Q: What does r2SCAN give for Ni6GaSi in P4/mmm?
A: The compression modulus is 220 GPa.

Task: estimate the r2SCAN+U result for Ba3NiO4 in R-3, rhombohedral.
Answer: compression modulus 77 GPa

Q: What does r2SCAN give for PbInO2 in R-3m?
A: The compression modulus is 116 GPa.

Task: estimate the r2SCAN result for LiBaBO3 in P2_1/c, monoclinic.
Answer: compression modulus 72 GPa

Q: What does r2SCAN+rVV10 give for NiSbSe in P213?
A: The compression modulus is 101 GPa.

Task: estimate the r2SCAN+D4 result for GeAs4Se4 in P-3m1, trigonal.
Answer: compression modulus 38 GPa

Task: estimate the r2SCAN result for LiNi2Si in Fm-3m, cubic.
Answer: compression modulus 166 GPa

Q: What does r2SCAN give for Tm3Fe2Ge3 in Cmcm?
A: The compression modulus is 97 GPa.

Q: What does r2SCAN give for Ba3Lu4O9 in R32?
A: The compression modulus is 118 GPa.

Q: What does r2SCAN give for Ba2Ir5B4 in Fmmm, orthorhombic?
A: The compression modulus is 180 GPa.

Q: What does r2SCAN give for LiPd6In8 in Pm-3m, cubic?
A: The compression modulus is 110 GPa.

Q: What does r2SCAN+rVV10 give for Y4Zr3O12 in P-1, triclinic?
A: The compression modulus is 172 GPa.

Q: What does r2SCAN give for AgS2 in Pa-3, cubic?
A: The compression modulus is 65 GPa.

Task: estimate the r2SCAN+U+rVV10 result for zinc blende CoO in F-43m, cubic.
Answer: compression modulus 147 GPa
In the lab, CoO (halite, Fm-3m) shows a bulk modulus of 191 GPa (static compression).

Q: What does r2SCAN+rVV10 give for MgCdGe2P4 in I-4, tetragonal?
A: The compression modulus is 75 GPa.

Task: estimate the r2SCAN result for NdNiPt2Si in P4mm, tetragonal.
Answer: compression modulus 164 GPa